Computed values

According to HSE, KAsS3 in Immm (remark: doubtful) has a hole mass (harmonic mean over directions) of 1.085 m_e. According to GGA-PBEsol, Zn7S3Se4 in Imm2 (-0.5% equibiaxial strain in (001)) has a hole mass (harmonic mean over directions) of 0.301 m_e, an energy relative to the unstrained cell of 0.347 meV/atom and a mean in-plane stress, positive in tension of -0.429 GPa. According to r2SCAN+D3(BJ), SnBr2O3S2 in P3_121 has a hole mass (harmonic mean over directions) of 1.086 m_e. According to DFT-LDA, Zr2SOH2Br2 in Pm has a hole mass (harmonic mean over directions) of 0.917 m_e. According to HSE, rubidium potassium lithium arsenide (RbKLiAs) in P2_1/m (remark: doubtful) has a hole mass (harmonic mean over directions) of 3.217 m_e. According to HLE17, Au3PSe4 in Pmn2_1 (remark: doubtful: the gap is so narrow that the bands may be inverted) has a hole mass (harmonic mean over directions) of 0.848 m_e. According to DFT-LDA, SnBrI in Pnma (+1% equibiaxial strain in (001)) has a hole mass (harmonic mean over directions) of 0.565 m_e. At the r²SCAN level, KInCl3 in R-3 shows a hole mass (harmonic mean over directions) of 1.601 m_e, a shear modulus (Hill average) of 5.31 GPa, a Young's modulus (Hill average) of 14.54 GPa, an elastic constant C11 of 32.69 GPa and an elastic constant C12 of 19.25 GPa. According to HLE17, In2Al6P5As3 in P3m1 has a hole mass (harmonic mean over directions) of 0.359 m_e. According to SCAN, magnesium cadmium zinc oxide (MgCdZn2O4) in R3m has a hole mass (harmonic mean over directions) of 0.678 m_e. At the MVS level, Mn2GeI6 in C2/m shows a hole mass (harmonic mean over directions) of 0.775 m_e and a largest spin moment on one atom of 4.500 μB. At the GGA-PBEsol level, tantalum tin oxide (Ta2SnO6) in C2/m (-2.4% equibiaxial strain in (001)) shows a hole mass (harmonic mean over directions) of 1.597 m_e, an energy relative to the unstrained cell of 12.15 meV/atom and a mean in-plane stress, positive in tension of -5.410 GPa. According to GGA-PBEsol, Li4HF3 in Pm-3m (+1.5% uniaxial strain along [111], other dimensions held) has a hole mass (harmonic mean over directions) of 1.962 m_e, an energy relative to the unstrained cell of 0.764 meV/atom and a uniaxial stress, positive in tension of 2.044 GPa. At the GGA-PBEsol level, cesium aluminum gallium sulfide (Cs2AlGaS4) in C2 (remark: doubtful) shows a hole mass (harmonic mean over directions) of 2.608 m_e. According to MS0, potassium indium bromide (K3In2Br5) in I4/mmm has a hole mass (harmonic mean over directions) of 0.449 m_e. According to r2SCAN+rVV10, MgSc2SiO6 in R-3 (remark: doubtful) has a hole mass (harmonic mean over directions) of 1.094 m_e. According to GGA-PBEsol, Lu3AlTe6 in R-3 (remark: doubtful: the gap is so narrow that the bands may be inverted) has a hole mass (harmonic mean over directions) of 0.198 m_e. According to rev-vdW-DF2, zirconium molybdenum oxide (ZrMo2O8) in P-3m1 (+2% strain along the [1-100] axis, no transverse cell relaxation) (remark: doubtful) has a hole mass (harmonic mean over directions) of 3.317 m_e. At the GGA-PBEsol level, Ga2AlB2N5 in R3m shows a hole mass (harmonic mean over directions) of 0.778 m_e. At the r²SCAN level, niobium lead oxide (Nb2PbO6) in C2/c (remark: doubtful) shows a hole mass (harmonic mean over directions) of 1.395 m_e. At the rSCAN level, ZrSnSe2S2 in P-4 (at 3 gigapascals) (remark: doubtful) shows a hole mass (harmonic mean over directions) of 1.089 m_e. According to r2SCAN+rVV10, yttrium indium titanium oxide (YInTi2O7) in Imma (remark: doubtful) has a hole mass (harmonic mean over directions) of 1.008 m_e. At the r²SCAN level, BaNiO3 in P63mc (+2% biaxial strain in the (10-10) plane, other dimensions held) shows a hole mass (harmonic mean over directions) of 2.196 m_e. According to r²SCAN, Cu2InAlO4 in P2/m (-1% biaxial strain in the (100) plane) has a hole mass (harmonic mean over directions) of 1.166 m_e, an energy relative to the unstrained cell of 1.879 meV/atom and a mean in-plane stress, positive in tension of -2.295 GPa.